First-principles data

We ran r2SCAN shifted to the HSE06 gap on AgCuHgF6 (P42nm) and found that its long-wavelength limit of the optical refractive index n∞ is 3.11, its high-frequency relative permittivity is 9.65, its n at 589 nm is 1.07, its optical birefringence (λ → ∞) is 0.605, its birefringence at 589 nm is 0.240 and its direct absorption edge (α = 1 μm⁻¹) is 0.79 eV.